Simulation summary

ScAlN2 [P63mc] by HSE06 hybrid DFT -> calculated direct band gap 4.59 eV
monoclinic GaK$_3$O$_3$ [C2/m, no. 12] by HSE06 hybrid DFT -> calculated direct band gap 4.33 eV
cubic SnBaO$_3$ by HSE06 hybrid DFT -> calculated direct band gap 2.95 eV; vs measured: smallest direct gap 3.5 eV (single crystal, onset of direct absorption, approximate, ellipsometry)
monoclinic Y$_2$O$_3$ by HSE06 hybrid DFT -> calculated direct band gap 5.82 eV; vs measured: Y2O3 (cubic, Ia-3): band gap 5.6 eV
triclinic Sn$_{13}$Zr$_5$O$_{36}$ [P$\bar{1}$, no. 2] by HSE06 hybrid DFT -> calculated direct band gap 4.19 eV
monoclinic RhGaCl$_6$ [C2/c, no. 15] by HSE06 hybrid DFT -> calculated direct band gap 3.53 eV
TlSe-type InTlSe$_2$ by HSE06 hybrid DFT -> calculated direct band gap 1.10 eV; vs measured: smallest direct gap 1.36 eV (TlSe type, single crystal, forbidden direct transition, extrapolated to zero pressure, optical absorption)
orthorhombic SrB$_4$O$_7$ [Pmn2$_1$, no. 31] by HSE06 hybrid DFT -> calculated direct band gap 9.59 eV
BiSF [R-3m] by HSE06 hybrid DFT -> calculated direct band gap 1.93 eV
orthorhombic GaScN$_2$ [Pmc2$_1$, no. 26] by HSE06 hybrid DFT -> calculated direct band gap 3.75 eV, density ρ 4.64 g cm⁻³, formation energy ΔE$_{cp}$ relative to the most competing phases 197 meV atom⁻¹
tetragonal NaRbO [P4/nmm, no. 129] by HSE06 hybrid DFT -> calculated direct band gap 3.94 eV
trigonal Eu$_2$OF$_2$ [P$\bar{3}$m1, no. 164] by r2SCAN meta-GGA -> calculated direct band gap 0.22 eV
ZnSnS3 [Cmc21] by HSE06 hybrid DFT -> calculated direct band gap 1.05 eV
hexagonal BaLiN [P6$_3$/mmc, no. 194] by GGA-PBE -> calculated direct band gap 0.74 eV
monoclinic Na$_3$PO$_4$ [P2$_1$, no. 4] by r2SCAN meta-GGA -> calculated direct band gap 4.69 eV